First-principles data

| Compound | Space group | System | Theory | Calculated E_gap [eV] |
|---|---|---|---|---|
| CuLi2O2 | #71 | (010) surface, 3.7 Å thick layer | PBE | 0.00 |
| FeNi | - | (001)-oriented slab, approx. thickness: 8 Å, orientation: {311} (parent cubic basis), substitution: Ru for outermost Fe | r2SCAN | 0.00 |